We ran transition-state theory on rev-vdW-DF2//r²SCAN+rVV10 on the reaction O-SiHMe(OEt)* + H2O → O-SiHMe(OH)* + EtOH (co-reactant's ligand exchange; following O-H* + SiHMe(OEt)2 → O-SiHMe(OEt)* + EtOH; the grafted Si is bonded to one O of the surface) on α-cristobalite SiO2(101) with 4.9 single silanols per nm² (1.63 nm² cell) (remark: r2SCAN+rVV10 missed its lab check on barriers; a higher saddle may lie on the way) and found that its log10(r/s⁻¹) per free site from the gas at 1 Torr and 100 °C is -4.9, its log10(r/s⁻¹) per free site from the gas at 1 Torr and 200 °C is -3.8, its log10(r/s⁻¹) per free site from the gas at 1 Torr and 300 °C is -3.2, its log10(r/s⁻¹) per free site from the gas at 1 Torr and 400 °C is -2.7, its log10(kf/s⁻¹) at 100 °C starting from the adsorbed pre-reaction complex is -2.6 and its log10(kf/s⁻¹) at 200 °C starting from the adsorbed pre-reaction complex is 0.3.
We ran transition-state theory on RPBE//r²SCAN+rVV10 on the etch step Cl2(g) → Cl (on a further Si) + Cl (on a further Si), with the surface's Si-Si and Si-Si parted, and Si-F formed (the first reaction of Cl2 near the Si-Si back bond of (*Si)SiF3; once the site has reacted with 2 F2) on Si(111) surface with each topmost Si atom bonded to one F atom (simulation box with 1.15 nm² in-plane area) (remark: r2SCAN+rVV10 missed its lab check on barriers; an adsorbed atom starts beneath the surface; another bond may react more easily) and found that its log10(r/s⁻¹) for barrier crossing per vacant site from the gas at 1 Torr and 25 °C is -30.4, its log10(r/s⁻¹) for barrier crossing per vacant site from the gas at 1 Torr and 250 °C is -16.4 and its log10(r/s⁻¹) for barrier crossing per vacant site from the gas at 1 Torr and 600 °C is -8.9.
When the reaction H2 → H* + H* (dissociative adsorption) on clean Ge(100)-p(2×2) with buckled dimers (slab model with a 1.28 nm² lateral cell) is calculated with transition-state theory on HSE06-D3(BJ)//r²SCAN+rVV10 (remark: r2SCAN+rVV10 missed its lab check on barriers), the log10(rate/s⁻¹) per free site from the gas at 1 Torr, 100 °C is -4.7, the log10(rate/s⁻¹) per free site from the gas at 1 Torr, 200 °C is -3.0, the log10(rate/s⁻¹) per free site from the gas at 1 Torr, 300 °C is -1.8 and the log10(rate/s⁻¹) per free site from the gas at 1 Torr, 400 °C is -1.1.